{"formula": "Ga2Ni5Si (100) surface", "sg": "I4/mmm", "case": "7.3-Å-thick slab", "xc": "PBEsol", "E_surf [J/m2]": 1.8}
{"formula": "CCrMoSi2Y2 (010) surface", "sg": "Cm", "case": "9.3-Å-thick slab", "xc": "optPBE-vdW", "remark": "doubtful: it includes the strain energy of another functional's geometry", "E_surf [J/m2]": 2.2}
{"formula": "NbNiTa (010) surface", "sg": "Fddd", "case": "8.4-Å-thick slab", "xc": "HSE06", "remark": "doubtful: it includes the strain energy of another functional's geometry", "E_surf [J/m2]": 2.7}
{"formula": "Al2PdZr2 (100) surface", "sg": "P4/mbm", "case": "9.7-Å-thick slab", "xc": "HSE12", "remark": "doubtful: it includes the strain energy of another functional's geometry", "E_surf [J/m2]": 2.1}
{"formula": "AlAs2B (100) surface", "sg": "P-4m2", "case": "16.4-Å-thick slab", "xc": "r²SCAN+D3(BJ)-ATM", "E_surf [J/m2]": 1.0}
{"formula": "Ag5BrF4 (100) surface", "sg": "I4/m", "case": "11.7-Å-thick slab", "xc": "PET-MAD-S 1.6 (machine-learned potential)", "E_surf [J/m2]": 0.4}
{"formula": "Y2CuAl3", "sg": "P63/mmc", "case": "(10-10) surface, 9.5 Å film", "xc": "PBEsol", "E_surf [J/m2]": 1.4}
{"formula": "TlSe-type InGaTe2", "sg": "I4/mcm", "case": "(100) surface, 8.3 Å film", "xc": "PET-OMat-S (machine-learned potential)", "E_surf [J/m2]": 0.1}
{"formula": "IrNiO4 (110) surface", "sg": "I4_1md", "case": "4.4-Å-thick slab", "xc": "SevenNet-l3i5 (machine-learned potential)", "E_surf [J/m2]": 0.9}
{"formula": "GaZr2 (10-10) surface", "sg": "P6_3/mmc", "case": "12.5-Å-thick slab", "xc": "LDA", "remark": "doubtful: it includes the strain energy of another functional's geometry", "E_surf [J/m2]": 2.2}
{"formula": "NiV (100) surface", "sg": "P4/nmm", "case": "8.8-Å-thick slab", "xc": "r2SCAN", "E_surf [J/m2]": 3.0}
{"formula": "GaO (010) surface", "sg": "Immm", "case": "4.0-Å-thick slab", "xc": "r²SCAN+D3(BJ)", "E_surf [J/m2]": 0.6}
{"formula": "GeO4Sn (001) surface", "sg": "Pmmm", "case": "9.8-Å-thick slab", "xc": "SCAN", "remark": "doubtful: it includes the strain energy of another functional's geometry", "E_surf [J/m2]": 1.3}
{"formula": "AlInSe2 (100) surface", "sg": "I4/mcm", "case": "8.1-Å-thick slab", "xc": "MACE-MPA-0 (machine-learned potential)", "E_surf [J/m2]": 0.1}
{"formula": "C2HfNTi2 (110) surface", "sg": "I4mm", "case": "6.6-Å-thick slab", "xc": "r2SCAN", "E_surf [J/m2]": 1.6}
{"formula": "SV (11-20) surface", "sg": "P-6m2", "case": "6.2-Å-thick slab", "xc": "r2SCAN", "remark": "doubtful", "E_surf [J/m2]": 1.0}